DFT results

Task: estimate the r2SCAN+rVV10 result for monoclinic La₆Cu₆O₁₇ (C2/m, no. 12).
Answer: magnetic moment per atom 0.00 μ_B/atom

Q: What does r²SCAN give for orthorhombic Ba₃Mg₄Sn₄ (Immm, no. 71)?
A: The magnetic moment per atom is 0.00 μ_B/atom.

Task: estimate the HSE06 result for orthorhombic LaO(O₂) (Cmcm, no. 63) (remark: the magnetic order is undecided).
Answer: magnetic moment per atom 0.00 μ_B/atom

Q: What does r2SCAN+rVV10 give for Ge5SeS4 (P21/c)?
A: The magnetic moment per atom is 0.00 μ_B/atom.

Task: estimate the r2SCAN+rVV10 result for cubic Re₄As₅S₄ (F-43m, no. 216).
Answer: magnetic moment per atom 0.00 μ_B/atom

Task: estimate the r2SCAN+rVV10 result for tetragonal EuZn₂Sn₂ (P4/nmm, no. 129) (remark: the magnetic order is undecided).
Answer: magnetic moment per atom 0.00 μ_B/atom

Task: estimate the HSEsol result for monoclinic Bi₂(SeO₃)₂(SeO₄) (C2/c, no. 15).
Answer: magnetic moment per atom 0.00 μ_B/atom

Task: estimate the HSE06 result for rhombohedral Sr₃WO₆ (R-3, no. 148).
Answer: magnetic moment per atom 0.00 μ_B/atom

Q: What does r2SCAN+rVV10 give for CdZnSn2Sb4 (I-4)?
A: The magnetic moment per atom is 0.00 μ_B/atom.

Q: What does HSE06+D3 give for monoclinic (NSF₃)₁₅(NTeF₃) (Cm, no. 8)?
A: The magnetic moment per atom is 0.00 μ_B/atom.

Q: What does r²SCAN give for monoclinic Ac₅Tc₂O₁₂ (C2/m, no. 12)?
A: The magnetic moment per atom is 0.00 μ_B/atom.

Q: What does HSE06 give for orthorhombic Ge₂ON₂ (Cmc2₁, no. 36)?
A: The magnetic moment per atom is 0.00 μ_B/atom.

Q: What does r2SCAN+rVV10 give for orthorhombic Tb(SeO₃)Br (Pnma, no. 62) (remark: 4f moments left out)?
A: The magnetic moment per atom is 0.00 μ_B/atom.

Q: What does r²SCAN give for tetragonal In₃₁MoO₃₂ (I4mm, no. 107) (remark: the magnetic order is undecided)?
A: The magnetic moment per atom is 0.05 μ_B/atom.

Q: What does r²SCAN give for monoclinic FeV₂Se₄ (C2/m, no. 12)?
A: The magnetic moment per atom is 0.00 μ_B/atom.

Q: What does r²SCAN give for Cs16IF15 (Fm-3m)?
A: The magnetic moment per atom is 0.00 μ_B/atom.

Q: What does r²SCAN give for GdNiGe3 (Cmmm)?
A: The magnetic moment per atom is 0.00 μ_B/atom.

Q: What does r²SCAN give for orthorhombic Y₂CdTe (Cmcm, no. 63) (remark: the magnetic order is undecided)?
A: The magnetic moment per atom is 0.05 μ_B/atom.

Q: What does r²SCAN give for Hf4Zr2C5 (C2/m)?
A: The magnetic moment per atom is 0.00 μ_B/atom.

Task: estimate the r2SCAN+rVV10 result for tetragonal Y₅GeTe₄ (I4/m, no. 87).
Answer: magnetic moment per atom 0.00 μ_B/atom

Task: estimate the r²SCAN result for orthorhombic ThZr₃N (Pmn2₁, no. 31).
Answer: magnetic moment per atom 0.00 μ_B/atom

Q: What does r2SCAN+D4 give for monoclinic TiS₃ (P2₁/m, no. 11)?
A: The magnetic moment per atom is 0.00 μ_B/atom.

Task: estimate the r²SCAN result for monoclinic La₂Ti₂SiO₉ (P2₁/c, no. 14).
Answer: magnetic moment per atom 0.00 μ_B/atom

Q: What does HSE06+D3 give for tetragonal CuMg₂GaSe₄ (I-42m, no. 121)?
A: The magnetic moment per atom is 0.00 μ_B/atom.